DFT results

[r2SCAN+rVV10] C₁₁H₁₉NO in #2: shortest H–N bond length = 1.02 Å, shortest C–H bond length = 1.08 Å, shortest C–O bond length = 1.25 Å, shortest C–N bond length = 1.33 Å, closest C–C contact distance = 1.39 Å
[r2SCAN] Sc₃Cu₂Ga₇ in #166: shortest Cu–Ga bond length = 2.47 Å, closest Ga–Ga contact distance = 2.55 Å, shortest Sc–Cu bond length = 3.03 Å, shortest Sc–Ga bond length = 3.03 Å
[r2SCAN+rVV10] Y₆Bi₂As₃Te in #12: shortest Y–As bond length = 2.90 Å, shortest Y–Bi bond length = 3.10 Å, shortest Y–Te bond length = 3.13 Å
[r2SCAN] Ca₃Pt₇Al₂ in #166: shortest Pt–Al bond length = 2.49 Å, closest Pt–Pt contact distance = 2.73 Å, shortest Ca–Pt bond length = 3.17 Å, shortest Ca–Al bond length = 3.19 Å
[r2SCAN+U] CaFeO₃ (calcium ferrate(IV)) in #167: shortest Fe–O bond length = 1.92 Å, shortest Ca–O bond length = 2.35 Å
[r2SCAN] La₂RhZn₁₆ in #160: closest Zn–Zn contact distance = 2.55 Å, shortest Rh–Zn bond length = 2.62 Å, shortest La–Rh bond length = 3.06 Å, shortest La–Zn bond length = 3.18 Å
[r2SCAN] NiRhPtAl in I-4m2: shortest Ni–Pt bond length = 2.60 Å, shortest Ni–Rh bond length = 2.60 Å, shortest Rh–Al bond length = 2.60 Å
[r2SCAN] Sm₃Re₂O₉ in #2: shortest Re–O bond length = 1.87 Å, shortest Sm–O bond length = 2.31 Å
[r2SCAN] LiPd₂Sn in #225: shortest Li–Pd bond length = 2.73 Å, shortest Pd–Sn bond length = 2.73 Å
[r2SCAN] LaBO₃ (lanthanum borate) in #40: shortest B–O bond length = 1.37 Å, shortest La–O bond length = 2.36 Å
[r2SCAN] Mn₃ZnC in #221: shortest Mn–C bond length = 1.99 Å, shortest Mn–Zn bond length = 2.81 Å
[r2SCAN+rVV10] MgAlC in #166: shortest Al–C bond length = 1.99 Å, shortest Mg–C bond length = 2.50 Å
[r2SCAN] Pt₉AgGa₂ in #123: shortest Pt–Ga bond length = 2.71 Å, closest Pt–Pt contact distance = 2.75 Å, shortest Pt–Ag bond length = 2.78 Å
[r2SCAN] Ho₆Co₂Ga in #71: closest Co–Co contact distance = 2.18 Å, shortest Ho–Co bond length = 2.74 Å, shortest Ho–Ga bond length = 2.96 Å
[r2SCAN+rVV10] CuSeO4·5H2O in P-1: shortest H–O bond length = 0.97 Å, shortest Se–O bond length = 1.64 Å, shortest Cu–O bond length = 1.91 Å
[r2SCAN+rVV10] CsTlThBr₆ in #163: shortest Th–Br bond length = 2.84 Å, shortest Tl–Br bond length = 3.32 Å, shortest Cs–Br bond length = 3.63 Å